Cs2TlAs (cesium thallium arsenide) (Amm2) | DFT (PBEsol) | frequency of the lowest Γ-point optical mode (negative values denote imaginary frequencies) 33.67 cm^-1
CaMgAl intermetallic (P-62m) | MACE-MPA-0 (machine-learned potential) (remark: doubtful: it relaxed to a cell whose proportions differ from the given one's by over 8%) | frequency of the lowest Γ-point optical mode (negative values denote imaginary frequencies) 128.2 cm^-1